DFT results

| Crystal | Symmetry | Case | Method | Result |
|---|---|---|---|---|
| Pd2 Pt3 Zn4(11-20) surface | P-3m1 | 8.5 Å thin film | HISS | density of states within about 0.2 eV of the Fermi level 0.229 states/eV per atom |
| Ru5 Si1 Ti4 | P4/mmm | - | r2SCAN+SOC | density of states within about 0.2 eV of the Fermi level 0.161 states/eV per atom |
| Ag2 Au2 La1 | I4/mmm | - | N12 | density of states within about 0.2 eV of the Fermi level 0.449 states/eV per atom |
| Cl2 O1 Os1 | Immm | - | rVV10 | density of states within about 0.2 eV of the Fermi level 0.235 states/eV per atom; mean Fermi velocity 7.679 10⁵ m/s |